| Crystal | Symmetry | Case | Functional | Remark | Result |
|---|---|---|---|---|---|
| ordered Mg0.8Zn0.2O | C2/m, no. 12 | - | DFT-PBEsol | - | lattice constant a 9.900 Å; lattice constant b 2.989 Å; lattice constant c 7.312 Å; β of the conventional cell 119.5 ° |
| Hf4AuCu(100) surface | C2/m, no. 12 | 17.2 Å film | DFT-PBE | - | density of states within about 0.2 eV of the Fermi level 1.204 states/eV per atom |
| SnGe2SeTe2 | P3m1, no. 156 | - | MACE-MPA-0 (machine-learned potential) | without LO-TO splitting | highest zone-center phonon 183 cm-1 |
| GaGeTe | R-3m | sheet, 1 layer | DFT (LDA) | - | electron affinity 4.05 eV |